* the reaction HCl* → Cl* + H* on Si-terminated TiSi(210) (axes b < c < a): optB88-vdW//rev-vdW-DF2 (remark: not checked against measurements) reaction energy at infinite separation of the adsorbed species -1.28 eV
* dissociation step *CH3C(O)2CHC(CH3)O → *CH3C(CH)O + *CH3C(O)O on the (211) facet of Ir: optB88-vdW//rev-vdW-DF2 (remark: not checked against measurements) reaction energy at infinite separation of the adsorbed species -1.69 eV
* the reaction Zr(CH3NCH2)(N(CH3)2)* → Zr(N(CH3)2)* + CH3NCH2* on Si-terminated ZrSi2(021) (axes c < a < b): RPBE//rev-vdW-DF2 (remark: this method puts whole depositions too far uphill) reaction energy at infinite separation of the adsorbed species -0.06 eV
* Ti(NH2)F(ads) → Ti(NH2)(ads) + F(ads) on TiN(100) with mixed N/Ti termination: r²SCAN+rVV10//rev-vdW-DF2 (remark: this method puts whole depositions too far uphill) reaction energy at infinite separation of the adsorbed species 1.51 eV